Computed values

| formula | space group | system | theory | result |
|---|---|---|---|---|
| Fe8Co7Ni | #69 | - | r2SCAN | density of states within about 0.4 eV of the Fermi level 0.581 states/eV per atom; spin polarisation near the Fermi level -54.49 %; largest spin moment on one atom 3.108 μB |
| Ti3Ru (100) surface | #71 | 9.2 Å film | HSE06 | theoretical band gap 0.00 eV |
| MgLaAg2 | P63/mmc | Cd substituting for Ag, 1 in 16 | mBEEF | density of states within about 0.4 eV of the Fermi level 0.698 states/eV per atom |
| ordered Hf0.5Ti1.5NbC3 | #12 | neutral Ti_Nb defect, 36-atom cell | LDA | density of states within about 0.4 eV of the Fermi level 0.263 states/eV per atom |